According to r2SCAN, Ag2ZnSnTe4 in I-4 has a valence band edge slope dE_v/dT at 300 K with fixed lattice parameters of -0.08 meV/K, a fixed-lattice zero-point renormalisation of the valence band edge of 4 meV and a phonon-induced shift of the valence band top at T = 300 K in a fixed cell of -19 meV.
According to r2SCAN, pyrite-type ZnO<sub>2</sub> has a fixed-lattice dE_CBM/dT at 300 K of -0.68 meV/K, a ZPR_c at fixed lattice constants of -749 meV and a CBM renormalization at 300 K without thermal expansion of -840 meV.
According to r2SCAN, InS in Pnnm has a valence band edge slope dE_v/dT at 300 K with fixed lattice parameters of 0.21 meV/K, a fixed-lattice zero-point renormalisation of the valence band edge of 41 meV and a phonon-induced shift of the valence band top at T = 300 K in a fixed cell of 85 meV.
According to r2SCAN, LiGe<sub>2</sub>N<sub>3</sub> in Cmc2<sub>1</sub>, orthorhombic has a valence band edge slope dE_v/dT at 300 K with fixed lattice parameters of 0.38 meV/K, a fixed-lattice zero-point renormalisation of the valence band edge of 209 meV and a phonon-induced shift of the valence band top at T = 300 K in a fixed cell of 265 meV.